With HSE06, we obtain for Tl₃CdNi₂F₉ in P3̄m1, No. 164 a calculated band gap of 4.66 eV.

Calculations on Bi₂Po₂Se in R3̄m, No. 166 with HSE06 yield a calculated band gap of 0.25 eV.

With HSE06, we obtain for PbY₂I₂ in P3̄m1, No. 164 a calculated band gap of 0.32 eV.

In experiments on BaBi2O6 (P-31m), the optical gap is 2.6 eV (diffuse reflectance). With HSE06, we obtain for BaBi₂O₆ in P3̄1m, No. 162 a calculated band gap of 2.82 eV.

Calculations on NaTlNpCl5 in C2/c with r2SCAN+rVV10 yield a calculated band gap of 1.77 eV.

Experiment gives La2Se3 (I-43d) a band gap of 2.3 eV. With r2SCAN+rVV10, we obtain for La₂Se₃ in P3̄m1, No. 164 a calculated band gap of 2.13 eV.

With HSE06, we obtain for SrTiF₅ in C2/c, No. 15 a calculated band gap of 3.55 eV.

With HSE06, we obtain for Cs₂CuPS₄ in Fddd, No. 70 a calculated band gap of 2.75 eV.